First-principles data

substitutional Ge at the Ga dangling-bond site (three N neighbours) near the interface between Si3N4 and the polar faces of Al0.25Ga0.75N, 0.6 Å deep in Al0.25Ga0.75N, measured from interface 1, its cation face (0001) adjoining Si3N4; HISS (remark: one site in one model; a metastable level in HSE06; the carrier is trapped on other atoms nearby; the same calculation in HSE06 missed its lab check); thermodynamic charge transition level ε(0/-1) referenced to the Al0.25Ga0.75N valence band maximum 4.55 eV
interstitial O near SiO2 on polar Al0.25Ga0.75N faces, 5.1 Å into the Al0.25Ga0.75N from interface 2, the N face, (000-1), of Al0.25Ga0.75N against SiO2, bonded to 2 Al + 2 Ga at charge +2, bonded to 3 Al at charge -2; HSE06 (remark: one site in one model; not converged with the cell's size; this method missed its lab check); thermodynamic charge transition level ε(0/-2) referenced to the Al0.25Ga0.75N valence band maximum 2.69 eV; CTL (0/-2) depth below the Al0.25Ga0.75N CBM 1.03 eV; Fermi level above the amorphous SiO2 VBM at which charge states 0 and -2 have equal formation energy 3.64 eV; EC − Et (0/-2, a-SiO2) 3.83 eV